First-principles data

Formula, Symmetry, Case, Method, Maximum span Ω of the ²⁹Si magnetic shielding tensor [ppm]
NaCu2SiS2F3, "P-4, #81", element: Si, an NMR calculation (GIPAW in r²SCAN-L), 38